{"formula": "MgZnO2", "sg": "Cm", "case": "ε_[001] = +4.5%, uniaxial", "xc": "DFT-PBE", "longest Zn bond length in the first coordination shell [Å]": 2.038, "⟨ε⊥⟩ [%]": -1.474}
{"formula": "orthorhombic ZnGeN2", "sg": "Pna21", "case": "-3% biaxial strain in the (001) plane", "xc": "DFT-PBEsol", "longest Zn bond length in the first coordination shell [Å]": 2.007, "ε⊥ (normal to the (001) plane) [%]": 1.599}